formula  symmetry  case  method  remark  result
SnC₆Si  I-4  -  DFT (LDA)  -  mean electron mass 0.72 m_e
Sr₃Pd₄Sb₄  Immm  -  DFT-r2SCAN  -  lattice constant a 4.589 Å; lattice constant b 4.640 Å; lattice constant c 26.41 Å
Ba₂TiRuO₆  P4/mmm  P incorporated on the O sublattice (next to 2 Ru), substituted fraction x = 1/18  DFT-HSE06  doubtful: it includes the strain energy of another functional's geometry  substitution energy 3.66 eV
AuOCl  R-3  P incorporated on the O sublattice, substituted fraction x = 1/12  r²SCAN+D3(BJ)  doubtful: it includes the strain energy of another functional's geometry  substitution energy 1.01 eV
paramontroseite VO₂  -  Hf incorporated on the vanadium sublattice, substituted fraction x = 1/8  HSE03  -  net spin moment of the cell 7 μB
VSe₂  P6₃/mmc  ultrathin sheet, 2L  r²SCAN+D3(BJ)  -  net moment 0.35 μB/atom
Cs₂TaBrI₅  I4mm  -  OFR2  -  density of states within about 0.4 eV of the Fermi level 0.779 states/eV per atom
La₂Au₃AgAl₄  C222  -  DFT-PBEsol  -  density of states within about 0.4 eV of the Fermi level 0.548 states/eV per atom